First-principles data

TiN(100) (clean surface), reaction [CH2O3S]H* + RuO4 → [CH2O3S]ORuO2(OH)* at a full inhibitor layer of methanesulfonic acid (bound by MeSO3H → CH3SO3* + ½ H2; 5.6 per nm²), surface cell area 1.78 nm²
functional: rev-vdW-DF2//r2SCAN+rVV10
remark: not checked against measurements; an unconfirmed saddle; its electronic state is in doubt
ETS relative to the separated reactants: 0.99 eV

a-HfO2 slab with 6.7 surface OH per nm², HfCl4 adsorbed on a full inhibitor layer of aniline (bound by aniline + OH* → C6H6N* + H2O; 4.2 per nm²), less one molecule per cell,, surface cell area 1.19 nm², p = 10 Pa
functional: transition-state theory on ωB97M-V//r2SCAN+rVV10
remark: not checked against measurements; it binds more strongly between the inhibitors; one patch of a glass that a learned potential made; rates may be too high at low temperature; with estimated vibrations
log10(equilibrium coverage) of the molecularly adsorbed species at 250 °C, as a fraction of sites and with reactions neglected: -4.3

bare (110) face of tungsten, reaction C11H26NSi* + H2O → C11H27NSi + OH* at a full inhibitor layer of (dimethylamino)dimethyl(octyl)silane (bound by SiMe2(nOct)(NMe2) → SiC11H26N* + CH3*; 1.3 per nm²), surface cell area 1.48 nm², p = 10 Pa
functional: transition-state theory on optB88-vdW//r2SCAN+rVV10
remark: r2SCAN+rVV10 missed its lab check on layers' densities and losses; crowded by its periodic images; its electronic state is in doubt; the adsorbed product is no minimum; the loss may only thin the layer; the products lie above the transition state; with estimated vibrations
log10 of the net rate per site in s⁻¹ at 150 °C, ignoring competing reactions: -20.2
log10 of the net rate per site in s⁻¹ at 250 °C, ignoring competing reactions: -12.2
log10 of the net rate per site in s⁻¹ at 350 °C, ignoring competing reactions: -6.9
log10 of the net rate per site in s⁻¹ at 450 °C, ignoring competing reactions: -3.0

a-SiO2 slab with 4.1 surface OH per nm², reaction O-H* + Mn(EtCp)2 → O-Mn(EtCp)* + EtCpH (Mn(EtCp)2 = bis(ethylcyclopentadienyl)manganese), surface cell area 1.45 nm²
functional: ωB97M-V//r2SCAN+rVV10
remark: not checked against measurements; one patch of a glass that a learned potential made; the slab has a lower form
product desorption energy: 1.30 eV

bare Cu(111), (tert-butylimido)tris(dimethylamido)tantalum adsorbed on a full inhibitor layer of butanethiol (bound by BuSH → C4H9S* + ½ H2; 6.1 per nm²), 1.48 nm² cell, gas at 10 Pa
functional: transition-state theory on optB88-vdW//r2SCAN+rVV10
remark: not checked against measurements; with estimated vibrations
log10(equilibrium coverage) of the molecularly adsorbed species at 250 °C, as a fraction of sites and with reactions neglected: -8.9

bare (0001) face of ruthenium, reaction Ru(tmm)(CO)3 → Ru(tmm)(CO)2* + CO* (Ru(tmm)(CO)3 = tricarbonyl(trimethylenemethane)ruthenium) at a full inhibitor layer of (tert-butyl)(dimethylamino)dimethylsilane (bound by SiMe2(tBu)(NMe2) → SiC8H20N* + ½ H2; 1.9 per nm²), surface cell area 1.57 nm², p = 10 Pa
functional: transition-state theory on r2SCAN+rVV10
remark: not checked against measurements; from a constrained structure, not a true saddle; the inhibitors move aside, over an unknown barrier; the rate leaves out the wait in a deeper state, so may be far too fast; the top may be a constrained point on the way into the layer; with estimated vibrations
log10 of the frequency factor for reaction of the adsorbed molecule in s⁻¹ at 250 °C: 12.1
lg(k/s⁻¹) for the reaction starting from the adsorbed state, 250 °C: -2.1